At the ωB97M-V//ωB97X-D3(BJ) level, the reactant complex of the gas-phase abstraction Ir(Me-amd)(CO)2 + O → Ir(CH3NC(CH2)NCH3)(CO)2 + OH (triplet; Me-amd: N,N'-dimethylacetamidinate) (remark: not checked against measurements) shows a relative enthalpy at 298 K (vs. separated reactants) of -113.4 kJ mol⁻¹.
According to PW6B95-D3(BJ)//ωB97X-D3(BJ), an intermediate in the gas-phase exchange of ligands between MoBr4 and AlI3 to give MoBr3I and AlBrI2 (spin multiplicity 3, containing both old and new bonds) (remark: not checked against measurements) has a relative enthalpy at 298 K (vs. separated reactants) of -83.9 kJ mol⁻¹.
According to r²SCAN-D4//ωB97X-D3(BJ), a gas-phase oxidative-addition intermediate (reactants IrCl3 + SiH2Cl2, product Ir(SiH2Cl)Cl4) (triplet, with both the old and the new bonds, off the path) (remark: not checked against measurements; strong spin-orbit coupling is left out) has a relative enthalpy at 298 K (vs. separated reactants) of -46.2 kJ mol⁻¹.
According to ωB97M-V//ωB97X-D3(BJ), the product complex of the gas-phase ligand exchange Cu(iPr-amd) + SiH2I2 → CuI + SiH2IN(C(CH3)(NCH(CH3)2))(CH(CH3)2) (singlet; iPr-amd: N,N'-diisopropylacetamidinate) (remark: not checked against measurements) has a relative enthalpy at 298 K (vs. separated reactants) of -272.9 kJ mol⁻¹.
According to PBE0-D3(BJ)//ωB97X-D3(BJ), the reactant complex of the gas-phase ligand exchange ScCp3 + AlCl3 → ScCp2Cl + AlCpCl2 (singlet state) (remark: not checked against measurements) has a relative enthalpy at 298 K (vs. separated reactants) of -115.3 kJ mol⁻¹.
At the PBE0-D3(BJ)//ωB97X-D3(BJ) level, the product complex of the gas-phase protolysis Hf(N(CH3)2)3Cp + HI → Hf(N(CH3)2)2CpI + HN(CH3)2 (singlet state) (remark: not checked against measurements) shows a relative enthalpy at 298 K (vs. separated reactants) of -143.3 kJ mol⁻¹.
According to PW6B95-D3(BJ)//ωB97X-D3(BJ), the reactant complex of the gas-phase ligand exchange Ir(acac)(cod) + BCl3 → Ir(cod)Cl + BCl2OC(CH3)(CHC(CH3)(O)) (singlet; acac: acetylacetonate, cod: 1,5-cyclooctadiene) (remark: not checked against measurements) has a relative enthalpy at 298 K (vs. separated reactants) of -26.3 kJ mol⁻¹.
According to r²SCAN-D4//ωB97X-D3(BJ), the product complex of the gas-phase oxygen transfer IrCl3 + N2O → IrOCl3 + N2 (spin triplet) (remark: not checked against measurements; strong spin-orbit coupling is left out) has a relative enthalpy at 298 K (vs. separated reactants) of -133.3 kJ mol⁻¹.
According to r²SCAN-D4//ωB97X-D3(BJ), the reactant-side complex (gas-phase ligand exchange, RhH2Cl + BH3 → RhH3 + BH2Cl) (singlet state) (remark: not checked against measurements) has a relative enthalpy at 298 K (vs. separated reactants) of -196.5 kJ mol⁻¹.
At the PBE0-D3(BJ)//ωB97X-D3(BJ) level, the reactant complex of the gas-phase ligand exchange BHBr2 + AlH3 → BH2Br + AlH2Br (singlet) (remark: not checked against measurements) shows a relative enthalpy at 298 K (vs. separated reactants) of -107.9 kJ mol⁻¹.
At the PW6B95-D3(BJ)//ωB97X-D3(BJ) level, the reactant complex of the gas-phase ligand exchange Ta(CH3)3Cl2 + GeH4 → TaH(CH3)2Cl2 + GeH3CH3 (singlet) (remark: not checked against measurements) shows a relative enthalpy at 298 K (vs. separated reactants) of -8.9 kJ mol⁻¹.
According to ωB97M-V//ωB97X-D3(BJ), the initial complex formed by MoBr4 and SiH2Cl2 en route to Mo(SiHCl2)Br3 and HBr via gas-phase silylation (spin triplet) (remark: not checked against measurements) has a relative enthalpy at 298 K (vs. separated reactants) of -12.4 kJ mol⁻¹.